Computed values

Q: What does PBEsol give for the (1 1 0) surface plane of Rh1 Ru1 Sn1 Zn1 (F4̄3m, cubic) (6.5 Å thick film)?
A: The work function is 4.72 eV.